## EuO (europous oxide) in Fm3̄m
LAK results
elastic constant C33: 214 GPa
elastic constant C44: 54.4 GPa
elastic constant C66: 54.4 GPa
experimental value: C44 54.2 GPa (78 K)